Computed values

Crystal	Symmetry	System	Theory	Remark	Result
the reaction CH2CH(CH2)O* → CH2CH(CH)O* + H* on Ir(100)	-	-	harmonic transition-state theory on RPBE//rev-vdW-DF2	-	log10 of the forward rate constant in s⁻¹ (200 °C) 8.1; log10 of the forward rate constant in s⁻¹ (300 °C) 9.0; log10 of the forward rate constant in s⁻¹ (400 °C) 9.7; log10 of the backward rate constant in s⁻¹ (300 °C, per site at unit coverages) 8.0
zinc-blende aluminium arsenide	F-43m	(V_As + H_i) complex, net charge 0 e	r2SCAN	such values missed their lab check, which had only other elements; one k-point can split like atoms by about 0.3 eV	initial-state Al 2p binding-energy shift from the perfect crystal (one atom 2.0 Å from the defect's centre, the lower in value of 2 sorts there) 0.50 eV; initial-state Al 2p binding-energy shift from the perfect crystal (one atom 2.0 Å from the defect's centre, the higher in value of 2 sorts there) 0.57 eV; initial-state Al 2p binding-energy shift from the perfect crystal (mean over 2 atoms 2.6 Å from the defect's centre) 0.03 eV; initial-state Al 2p binding-energy shift from the perfect crystal (mean over 2 atoms 4.2 Å from the defect's centre) -0.03 eV; initial-state Al 2p binding-energy shift from the perfect crystal (mean over 2 atoms 5.4 Å from the defect's centre) -0.16 eV
α-aluminium oxide	-	(C_O + Cu_i) complex, charge -1, atom: Cu with 1 C at 1.89 Å, 5 O at 2.02 to 2.32 Å and 2 Al at 2.16 to 2.21 Å, part of the defect	r2SCAN ΔSCF	such values missed their lab check, which had only other elements	core-level Cu 2p binding-energy shift (relative to Cu on Al's site at charge -2) 1.57 eV; initial-state part of the Cu 2p shift (relative to Cu on Al's site at charge -2) 2.04 eV; final-state (screening) part of the Cu 2p shift (relative to Cu on Al's site at charge -2) -0.47 eV
W	Im-3m	Pt migration by the vacancy mechanism, path: the lowest for long-range travel, on W's site, paired with a vacancy of W	PBEsol	this method missed its lab check	lowest principal value of the saddle's elastic dipole less the ground state's orientation average (positive if it expands the crystal) -3.8 eV; middle principal value of the saddle's elastic dipole less the ground state's orientation average (positive if it expands the crystal) 3.8 eV; highest principal value of the saddle's elastic dipole less the ground state's orientation average (positive if it expands the crystal) 6.0 eV
InGaZnO4	P2/m	Li on Zn's site next to N on O's site, with its cations ordered, on the O site with 2 Ga + 2 Zn neighbours at a mean 2.03 Å, net spin 2 μB at charge +2 and 1 μB at charge +1, in a metastable form at charge +2	DD-r2SCAN + one-dimensional multiphonon theory with HSE06 coupling	one charge is never the lowest (negative U); depends on where the coupling is taken; such values missed their lab check badly, and real capture can be far faster	direct multiphonon capture cross-section at 300 K (electron capture at charge +2) 7.8e-16 cm²
surface-fluorinated monoclinic HfO2(001) bearing 7.6 bridging fluorine atoms per square nanometer	-	C atom (bonded to 3 H and C; one of 2 alike) of intact adsorbed acetylacetone (enol), at a coverage of 0.95/nm²	PBEsol ΔSCF on r2SCAN+rVV10 geometries	its lab check passed, but had no case like this; one of several forms of this termination; the surface is metastable, as it has a lower form	core-level C 1s binding energy (from the vacuum level of the adsorbate-free surface, calibrated to one measured line) 291.10 eV
reaction Mo(cyclo[CCHCHCHCH])* → Mo* + cyclo[CCHCHCHCH]* on Si-terminated hexagonal MoSi2(10-11)	-	-	optB88-vdW//rev-vdW-DF2	this method puts whole depositions too far uphill	reaction energy (each species adsorbed separately) 1.39 eV
rearranged form of bare β-Si3N4(0001)	-	one impact of a neutral 15 eV Ar atom, incident along the normal, aimed at a point 0.1 Å from the highest atom, which is N, on a line that passes 0.10 Å from N at the top and 1.47 Å from Si 0.6 Å below the top, slab at 0 K, at the moment of the greatest force on the projectile	r2SCAN+rVV10 on r2SCAN geometries	not checked against measurements; one trajectory, not a mean	potential energy (relative to the slab at rest and the projectile far away) 5.86 eV
gaseous HfCp2(OH)	-	name: bis(cyclopentadienyl)(hydroxo)hafnium	G0W0@ωB97X-D3(BJ)//ωB97X-D3(BJ)	not checked against measurements	binding energy of occupied level 7 (counted from the highest, with levels of like energy grouped) 11.2 eV; binding energy of occupied level 8 (counted from the highest, with levels of like energy grouped) 13.0 eV; binding energy of occupied level 9 (counted from the highest, with levels of like energy grouped) 13.0 eV; binding energy of occupied level 10 (counted from the highest, with levels of like energy grouped) 13.7 eV; binding energy of occupied level 11 (counted from the highest, with levels of like energy grouped) 13.7 eV; binding energy of occupied level 12 (counted from the highest, with levels of like energy grouped) 15.4 eV
adsorbate-free Ta (110) facet	-	surface Ta atom (bonded to H and 10 Ta, and to C of the adsorbate; 0.1 Å above the adsorbate-free surface's top heavy atom; one of 2 alike) beside reacted C2H4 (split into C2H2 (on Ta) and 2 × H (on Ta)), at a coverage of 0.81/nm²	r2SCAN on r2SCAN+rVV10 geometries	other products may be lower	Bader charge of Ta (ground state) 0.45 e; Bader charge of Ta (with the core hole, counting its charge) -0.26 e
the gas-phase oxidative addition Rh(Me-amd)(CO) + H2S → RhH(Me-amd)(SH)(CO)	-	Me-amd: N,N'-dimethylacetamidinate	ωB97M-V//ωB97X-D3(BJ)	this method missed its lab check on activation energies	transition-state enthalpy at 298 K (relative to the separated reactants, singlet path, step 2 of 2) -98.0 kJ/mol
Zn adatom on Au(100)	-	-	transition-state theory on RPBE with r2SCAN+rVV10's prefactor	the same calculation in r2SCAN+rVV10 missed its lab check on barriers	rate per path of hopping in the easiest direction (25 °C) 54000 s⁻¹; rate per path of hopping in the easiest direction (100 °C) 2.2e+06 s⁻¹; rate per path of hopping in the easiest direction (250 °C) 1.5e+08 s⁻¹; rate per path of hopping in the easiest direction (400 °C) 1.6e+09 s⁻¹
aqueous cleavage of the Si-Si bond of Si(OH)3-SiH2CH3 (a cluster model of carbon-doped silicon) by water	-	model with 3 extra explicit waters, reacting associatively in pure water	r2SCAN-D4/SMD//B3LYP-D4	this method missed its lab check; the change with temperature is unreliable	log10 of the Eyring rate per bond in s⁻¹ (80 °C, in pure water) -5.7; log10 of the Eyring rate per bond in s⁻¹ (160 °C, in pure water) -4.0
step CH3CH2OH* → CH3CHOH* + H* on p-cymene-precovered Ru(0001) (0.6 p-cymene/nm²)	-	1.59 nm² cell, cymene: p-cymene	r2SCAN+rVV10//rev-vdW-DF2	not checked against measurements	reaction energy (each species adsorbed separately) -0.21 eV
gas-phase ligand exchange Al(CH3CH(CH3)O)(CH3)2 + Ga(CH3)3 → Al(CH3)3 + Ga(CH3CH(CH3)O)(CH3)2	-	-	collision-limit rate theory on ωB97M-V//ωB97X-D3(BJ)	not checked against measurements; no saddle was found, and the real rate may be far lower	log10 of an upper bound on the reaction probability per collision (100 °C, high-pressure limit) -8.4; log10 of an upper bound on the reaction probability per collision (200 °C, high-pressure limit) -6.7; log10 of an upper bound on the reaction probability per collision (300 °C, high-pressure limit) -5.6; log10 of an upper bound on the reaction probability per collision (400 °C, high-pressure limit) -4.8
alpha-germanium	-	Mg_Ge, at the measured lattice, charge -1, spin 1/2, about Cs symmetry, nucleus: Ge with 3 Ge at 2.42 to 2.44 Å and 1 Mg at 2.51 Å, 4.17 Å from the atom with the most spin, mean of 2 alike	DD-PBE0 on HSE06 geometries	not fully relaxed; probably depends on the cell's size; sensitive to the k-mesh	net spin on the atom (in its Voronoi cell) 0.029 electrons
SiO2(101) (α-cristobalite, 4.9 single silanols/nm²)	-	reaction Zn-O-H* + SiH(NMe2)3 → Zn-O-SiH(NMe2)2* + HNMe2 (next cycle's ligand exchange; following O-H* + ZnMe2 → O-ZnMe* + CH4 and then O-ZnMe* + H2O → O-Zn(OH)* + CH4; the grafted Zn is bonded to one O and one OH of the surface), computational cell spanning 1.63 nm^2	HSE06-D3(BJ)//r2SCAN+rVV10	not checked against measurements; the by-product is still bonded; the reference surface relaxed to a lower form	reaction energy (from the separated reactants to the adsorbed products, before desorption) -0.66 eV; desorption energy of the gaseous product -0.05 eV
silicon nitride wet-etch step in which H2O cleaves the Si-N bond of the model cluster SiF3-N(SiH3)2 in aqueous solution	-	model with 2 extra explicit waters, reacting associatively in pure water	r2SCAN-D4/SMD//B3LYP-D4	this method missed its lab check; the change with temperature is unreliable; ωB97M-V's Si-N barriers are far below those from measured etch rates	log10 of the Eyring rate per bond in s⁻¹ (80 °C, in pure water) 6.0; log10 of the Eyring rate per bond in s⁻¹ (160 °C, in pure water) 5.6
interstitial O near the interface of Hf0.5Zr0.5O2/SiO2 on Si(001)	-	1.5 Å into the amorphous SiO2 from interface 3, the second interface of SiO2 with Hf0.5Zr0.5O2, bonded to 1 O + 1 Si at charge 0, bonded to 2 Si at charge -2	HSE06	one site in one model	net spin moment (charge state -1) 1 μB; length of the O atom's shortest bond, to Si (charge state -1) 1.619 Å; intrinsic atomic orbital (IAO) charge of the O atom (charge state -1) -0.71 e; largest Hirshfeld spin of one atom, on O (charge state -1) 0.51 μB
Ni(Me-amd)2 adsorbed on Al/Ni-terminated NiAl(110) precovered with 4.9 CN per nm²	-	1.64 nm² cell, Me-amd: N,N'-dimethylacetamidinate	optB88-vdW//rev-vdW-DF2	the same calculation in rev-vdW-DF2 missed its lab check on clean surfaces	adsorption energy (negative if bound) -3.72 eV; change in adsorption energy from the clean surface (positive if weaker) -0.21 eV
Si-Si scission by HF(aq) (Si model cluster: Si(SiH3)(OH)2-SiH3)	-	microsolvated by 4 extra waters, 1 mol/L etchant, associative route, not the most favorable path found	ωB97M-V/SMD//B3LYP-D4	this method missed its lab check	Gibbs energy barrier at 25 °C (largest rise from the reactants or any minimum reached first) 70.2 kJ/mol
one additional S atom incorporated in an amorphous Ru50Ta50 matrix	-	mean of per-cell values, not corrected for tunneling	r2SCAN + harmonic transition-state theory	not checked against measurements; the chain of hops may not join up in DFT; mostly host atoms move at a saddle, so the prefactor is poor; for H in metallic glasses such barriers are mostly above the measured ones; a learned potential made the glass; may be off by several orders of magnitude	log10 of the diffusivity in m²/s (25 °C) -47.4; log10 of the diffusivity in m²/s (100 °C) -39.3; log10 of the diffusivity in m²/s (400 °C) -24.8
the reaction MoF5* → MoF4* + F* on Mo(110) precovered with 14.3 Zn per nm²	-	1.12 nm² cell	harmonic transition-state theory on optB88-vdW//rev-vdW-DF2	the same calculation in rev-vdW-DF2 missed its lab check on clean surfaces' barriers; the barrier may be too high, as the path starts above the reactants' lowest state; may be too fast, as any rise to the separated fragments isn't counted	log10 of the forward rate constant in s⁻¹ (200 °C) 10.6; log10 of the forward rate constant in s⁻¹ (300 °C) 11.1; log10 of the forward rate constant in s⁻¹ (400 °C) 11.5; log10 of the reaction probability per collision from the gas (300 °C) 0.0
Si0.5Ge0.5(100)-(2×1):Cl (one Cl per dimer atom)	-	etch step (*Ge)(*Si)GeCl2 + H(g) → (*Ge)GeHCl2 + *Si• (H• breaking the Ge-Si back bond, from the Ge side; once the site has reacted with 1 Cl2), at a site with one Ge that starts bonded to Cl at 2.18, Cl at 2.27, Si at 2.44 and Ge at 2.52 Å, whose 2.44 Å bond breaks, 1.22 nm² cell	r2SCAN+rVV10	includes the strain of a crowded layer; one random arrangement of the alloy	length of the new Ge-H bond in the product 1.53 Å